DFT results

LDA run on rutile-type O₂Zr (P4₂/mnm), (100)-oriented surface, 9.7 Å film finished: ionisation energy = 7.9 eV
GGA-PBE run on GeSiO4 (C2221), (110) surface, 5.1 Å film finished: ionisation energy = 8.4 eV
GGA-PBEsol run on AlO₃Y (R-3c), (11-20)-oriented surface, 5.3 Å film finished: ionisation energy = 6.4 eV
LAK run on AlPO4 (P21), (001) surface, 13.5 Å film finished: ionisation energy = 8.3 eV
RPBE run on zinc-blende GeSi, (110)-oriented surface, 7.9 Å film, hydrogen-capped finished: ionisation energy = 4.6 eV
optB88-vdW run on α-CuGaO₂, (11-20)-oriented surface, 5.9 Å film finished: ionisation energy = 5.0 eV
GGA-PBE run on AlGaN₂ (P3m1), (11-20)-oriented surface, 4.8 Å film finished: ionisation energy = 5.4 eV
GGA-PBE run on corundum (Al₂O₃), (0001)-oriented surface, 4.4 Å film finished: ionisation energy = 5.5 eV
TPSS run on Bi2Te2Se, sheet finished: ionisation energy = 5.5 eV
r²SCAN run on SnGe (F-43m), (110) surface, 10.8 Å film, hydrogen-capped finished: ionisation energy = 4.6 eV
PBE+D3(BJ) run on Al₂As₂In₃Sb₃ (Imm2), (100)-oriented surface, 4.4 Å film finished: ionisation energy = 4.9 eV
LAK run on orthorhombic SbZn, (100)-oriented surface, 9.4 Å film finished: ionisation energy = 5.0 eV